DFT results

Pt2Si [I4/mmm], free-standing 0.41 nm thick (112) film, 2 atomic layers, 300 K, current along [11-1]; RPBE on rescaled r2SCAN geometries (remark: not checked against measurements); ballistic conductance per unit width: 5.77 G₀/nm; ballistic conductance normalised to cross-sectional area: 1.08 ×10¹⁵ S/m²; ballistic G/A as a fraction of the bulk value: 1.38; CRTA conductivity divided by the bulk value at identical τ: 1.01
cubic AuAl$_{2}$ [Fm$\bar{3}$m], unsupported (110) film with a thickness of 1.7 nm, made, 8-monolayer film, J ∥ [1$\bar{1}$0], 300 K; PBEsol + non-self-consistent spin-orbit coupling on rescaled r2SCAN geometries (remark: not checked against measurements); ballistic conductance per unit width: 13.4 G₀/nm; ballistic conductance normalised to cross-sectional area: 0.611 ×10¹⁵ S/m²; ballistic G/A as a fraction of the bulk value: 0.917; CRTA conductivity divided by the bulk value at identical τ: 0.721